Calculated properties

- CdHgTe2 (space group P3m1), Ga_Hg, 1 in 9: DFT (PBE) (remark: doubtful: it includes the strain energy of another functional's geometry) energy of substitution 0.22 eV